| compound | space group | case | theory | N-site substitutional solution enthalpy of I [eV] | E$_{sol}$(I_N) at the solubility limit [eV] | volume change per I atom substituting for N [Å³] |
|---|---|---|---|---|---|---|
| ordered Zr$_{0.125}$Ti$_{0.875}$N | Fm-3m, no. 225 | single iodine impurity atom | DFT (r2SCAN) | 6.76 | 7.94 | 22.8 |